DFT results

With r2SCAN+D3(BJ), we obtain for a freestanding sheet of Ta3CSe3 (No. 148) (thickness 1 layer) a cleaving energy of 0.5 J/m2. With HISS, we obtain for α-Mg2C3(001) surface (3.7-Å-thick slab) a calculated electronic band gap of 2.5 eV.